Computed values

Lu2WO6 [P2/c], temperature: 300 by r2SCAN → r2SCAN Boltzmann-transport lattice thermal conductivity κl along the best-conducting direction at 300 K 5.75 W/mK, direction-averaged phonon thermal conductivity of the isotopically pure crystal at 300 K from the Boltzmann transport equation with r2SCAN 5.24 W/mK, proportion of heat-carrying phonon scattering due to four-phonon interactions in an r2SCAN BTE calculation at 300 K 4.5 %, mean free path above which phonons carry half of the heat at 300 K (Boltzmann transport, r²SCAN) 59.2 nm, lattice contribution to the thermal conductivity along a at 300 K (Boltzmann transport, r2SCAN functional) 4.97 W/mK, lattice contribution to the thermal conductivity along b at 300 K (Boltzmann transport, r2SCAN meta-GGA) 5.75 W/mK
CsTlBa2V2O8 [P21], temperature: 300 by r2SCAN → r2SCAN Boltzmann-transport lattice thermal conductivity κl along the best-conducting direction at 300 K 0.57 W/mK, direction-averaged phonon thermal conductivity of the isotopically pure crystal at 300 K from the Boltzmann transport equation with r2SCAN 0.53 W/mK, proportion of heat-carrying phonon scattering due to four-phonon interactions in an r2SCAN BTE calculation at 300 K 23.6 %, mean free path above which phonons carry half of the heat at 300 K (Boltzmann transport, r²SCAN) 1.8 nm, lattice contribution to the thermal conductivity along a at 300 K (Boltzmann transport, r2SCAN functional) 0.57 W/mK, lattice contribution to the thermal conductivity along b at 300 K (Boltzmann transport, r2SCAN meta-GGA) 0.51 W/mK
InSbTe [Pnma], temperature: 300 by r2SCAN → r2SCAN Boltzmann-transport lattice thermal conductivity κl along the best-conducting direction at 300 K 6.91 W/mK, direction-averaged phonon thermal conductivity of the isotopically pure crystal at 300 K from the Boltzmann transport equation with r2SCAN 3.68 W/mK, proportion of heat-carrying phonon scattering due to four-phonon interactions in an r2SCAN BTE calculation at 300 K 12.0 %, mean free path above which phonons carry half of the heat at 300 K (Boltzmann transport, r²SCAN) 39.8 nm, lattice contribution to the thermal conductivity along a at 300 K (Boltzmann transport, r2SCAN functional) 2.62 W/mK, lattice contribution to the thermal conductivity along b at 300 K (Boltzmann transport, r2SCAN meta-GGA) 6.91 W/mK
AgAuAs2Te2 [P-1] by r2SCAN+rVV10 → r2SCAN Boltzmann-transport lattice thermal conductivity κl along the best-conducting direction at 300 K 3.01 W/mK
LuS2 [C2/m], temperature: 300 by r2SCAN → r2SCAN Boltzmann-transport lattice thermal conductivity κl along the best-conducting direction at 300 K 6.64 W/mK, direction-averaged phonon thermal conductivity of the isotopically pure crystal at 300 K from the Boltzmann transport equation with r2SCAN 4.83 W/mK, proportion of heat-carrying phonon scattering due to four-phonon interactions in an r2SCAN BTE calculation at 300 K 15.9 %, mean free path above which phonons carry half of the heat at 300 K (Boltzmann transport, r²SCAN) 19.5 nm, lattice contribution to the thermal conductivity along a at 300 K (Boltzmann transport, r2SCAN functional) 1.52 W/mK, lattice contribution to the thermal conductivity along b at 300 K (Boltzmann transport, r2SCAN meta-GGA) 6.37 W/mK
PtSe [P42/mmc], temperature: 300 by r2SCAN → r2SCAN Boltzmann-transport lattice thermal conductivity κl along the best-conducting direction at 300 K 39.65 W/mK, direction-averaged phonon thermal conductivity of the isotopically pure crystal at 300 K from the Boltzmann transport equation with r2SCAN 38.94 W/mK, proportion of heat-carrying phonon scattering due to four-phonon interactions in an r2SCAN BTE calculation at 300 K 8.7 %, mean free path above which phonons carry half of the heat at 300 K (Boltzmann transport, r²SCAN) 179.4 nm, lattice contribution to the thermal conductivity along a at 300 K (Boltzmann transport, r2SCAN functional) 39.65 W/mK, lattice contribution to the thermal conductivity along b at 300 K (Boltzmann transport, r2SCAN meta-GGA) 39.65 W/mK
marcasite-type osmium diantimonide by r2SCAN → r2SCAN Boltzmann-transport lattice thermal conductivity κl along the best-conducting direction at 300 K 26.89 W/mK
PbRh2O4 [P21/m], temperature: 300 by r2SCAN → r2SCAN Boltzmann-transport lattice thermal conductivity κl along the best-conducting direction at 300 K 19.06 W/mK, direction-averaged phonon thermal conductivity of the isotopically pure crystal at 300 K from the Boltzmann transport equation with r2SCAN 13.22 W/mK, proportion of heat-carrying phonon scattering due to four-phonon interactions in an r2SCAN BTE calculation at 300 K 7.1 %, mean free path above which phonons carry half of the heat at 300 K (Boltzmann transport, r²SCAN) 20.6 nm, lattice contribution to the thermal conductivity along a at 300 K (Boltzmann transport, r2SCAN functional) 17.76 W/mK, lattice contribution to the thermal conductivity along b at 300 K (Boltzmann transport, r2SCAN meta-GGA) 19.06 W/mK